Relaxed structures from a DFT study of the reaction SiH2CH3* + H* → SiH2* + CH4(g) (elimination from an adsorbed fragment; the group's CH3 leaves with the other site's H) at the two atoms of one dimer (Ge-SiH2CH3 and Ge-H) on otherwise H-covered Ge(001)-2×1

They can include metastable forms and reference structures, such as a clean host or a free molecule. Learned potentials proposed many of the starting structures, and made any amorphous part.

A slab (Ge112H48Si), relaxed in r2SCAN+rVV10 with the first 64 atoms held:
161
Lattice="16.001 0 0 0 16.001 0 0 0 27.5" pbc="T T F"
H 2 0.829 6
H 6 0.829 6
H 10.001 0.829 6
H 14.001 0.829 6
H 2 3.171 6
H 6 3.171 6
H 10.001 3.171 6
H 14.001 3.171 6
H 2 4.829 6
H 6 4.829 6
H 10.001 4.829 6
H 14.001 4.829 6
H 2 7.171 6
H 6 7.171 6
H 10.001 7.171 6
H 14.001 7.171 6
H 2 8.83 6
H 6 8.83 6
H 10.001 8.83 6
H 14.001 8.83 6
H 2 11.172 6
H 6 11.172 6
H 10.001 11.172 6
H 14.001 11.172 6
H 2 12.83 6
H 6 12.83 6
H 10.001 12.83 6
H 14.001 12.83 6
H 2 15.172 6
H 6 15.172 6
H 10.001 15.172 6
H 14.001 15.172 6
Ge 2 2 7
Ge 6 2 7
Ge 10.001 2 7
Ge 14.001 2 7
Ge 2 6 7
Ge 6 6 7
Ge 10.001 6 7
Ge 14.001 6 7
Ge 2 10.001 7
Ge 6 10.001 7
Ge 10.001 10.001 7
Ge 14.001 10.001 7
Ge 2 14.001 7
Ge 6 14.001 7
Ge 10.001 14.001 7
Ge 14.001 14.001 7
Ge 0 2 8.414
Ge 4 2 8.414
Ge 8.001 2 8.414
Ge 12.001 2 8.414
Ge 0 6 8.414
Ge 4 6 8.414
Ge 8.001 6 8.414
Ge 12.001 6 8.414
Ge 0 10.001 8.414
Ge 4 10.001 8.414
Ge 8.001 10.001 8.414
Ge 12.001 10.001 8.414
Ge 0 14.001 8.414
Ge 4 14.001 8.414
Ge 8.001 14.001 8.414
Ge 12.001 14.001 8.414
Ge 4.031 0 9.823
Ge 7.969 0 9.823
Ge 12.031 -0.001 9.823
Ge 15.97 0 9.823
Ge 4.029 4 9.822
Ge 7.966 3.998 9.818
Ge 12.034 3.998 9.818
Ge 15.971 4 9.822
Ge 4.034 8 9.825
Ge 7.975 8.001 9.829
Ge 12.026 8 9.829
Ge 15.968 8 9.826
Ge 4.029 12.001 9.822
Ge 7.966 12.003 9.818
Ge 12.034 12.002 9.818
Ge 15.971 12.001 9.822
Ge 10 3.993 11.136
Ge 10 12.008 11.136
Ge 2 0 11.151
Ge 10 0 11.151
Ge 1.999 4 11.152
Ge 2 8 11.152
Ge 10 8 11.174
Ge 2 12 11.152
Ge 6 0 11.321
Ge 14 -0.001 11.321
Ge 5.999 3.998 11.318
Ge 14.001 3.998 11.318
Ge 6.005 8.001 11.326
Ge 13.996 8 11.326
Ge 5.999 12.003 11.318
Ge 14.001 12.001 11.318
Ge 2 1.999 12.515
Ge 10 2.001 12.508
Ge 1.999 6 12.516
Ge 10 5.982 12.517
Ge 2 10 12.517
Ge 10 10.019 12.517
Ge 1.999 14.001 12.515
Ge 9.999 13.999 12.509
Ge 5.998 2 12.783
Ge 14.002 2 12.783
Ge 5.997 5.996 12.785
Ge 14.002 5.995 12.786
Ge 5.998 10.006 12.786
Ge 14.003 10.005 12.786
Ge 5.999 14.001 12.783
Ge 14.001 14 12.783
Ge 0.118 1.999 14.076
Ge 3.882 1.999 14.075
Ge 8.119 1.997 14.069
Ge 11.881 1.995 14.07
Ge 0.117 5.999 14.078
Ge 3.881 5.999 14.077
Ge 8.119 5.968 14.076
Ge 11.881 5.968 14.077
Ge 0.118 10.001 14.078
Ge 3.881 10.001 14.078
Ge 8.119 10.033 14.076
Ge 11.881 10.033 14.077
Ge 0.117 14 14.076
Ge 3.882 14 14.076
Ge 8.119 14.004 14.07
Ge 11.881 14.004 14.071
Ge 0.752 -0.001 15.337
Ge 3.247 -0.001 15.336
Ge 8.753 0.001 15.332
Ge 11.247 -0.001 15.333
Ge 0.752 3.998 15.337
Ge 3.247 3.998 15.337
Ge 0.752 8 15.338
Ge 3.248 7.999 15.338
Ge 8.69 8 15.281
Ge 11.312 8.001 15.283
Ge 0.751 12.001 15.339
Ge 3.247 12.001 15.339
Ge 8.753 3.981 15.353
Ge 11.247 3.98 15.354
Ge 8.754 12.02 15.353
Ge 11.247 12.02 15.355
H 0.215 -0.001 16.778
H 3.783 -0.001 16.779
H 8.214 0 16.773
H 11.786 -0.001 16.774
H 0.215 3.996 16.779
H 3.783 3.998 16.78
H 8.21 3.979 16.792
H 11.788 3.98 16.793
H 0.214 7.999 16.779
H 3.784 8 16.779
H 0.214 12.002 16.78
H 3.783 12.003 16.781
H 8.212 12.019 16.793
H 11.787 12.021 16.795
Si 10 8.004 17.24
H 10 6.775 18.073
H 9.999 9.236 18.071
